Calculated properties

PW91 gives SnSiO4 (P2) (remark: doubtful: it includes the strain energy of another functional's geometry) an E_f of -2.12 eV atom⁻¹.
DFT-PBE predicts that Cd2Zn3O5 (Imm2) has an E_f of -1.23 eV atom⁻¹.
DFT-PBEsol gives TaTi2Ni2Si3 (Pm) an E_f of -0.46 eV atom⁻¹.
rev-vdW-DF2 gives SnPtS2Se2 (P3m1) an E_f of -0.40 eV atom⁻¹.
MACE-MPA-0 (machine-learned potential) predicts that PtPdSi (Pm) has an E_f of -0.66 eV atom⁻¹.
DFT-PBEsol predicts that a sheet of PtTaVS6 (remark: doubtful: it includes the strain energy of another functional's geometry) has an E_f of -0.70 eV atom⁻¹.
WC gives AlInGa2O6 (R3) (remark: doubtful: it includes the strain energy of another functional's geometry) an E_f of -2.09 eV atom⁻¹.
DFT-PBE predicts that InAlNAs (P3m1) has an E_f of -0.25 eV atom⁻¹.